Within HSE12+SOC, La$_{2}$Au$_{3}$Al$_{4}$Ge (#115) (-1% uniaxial strain parallel to [100]) is found to have a computed band gap of 0.0 eV.

Within PBEsol, Ti$_{2}$Co$_{3}$Ir (#166) is found to have a computed band gap of 0.0 eV.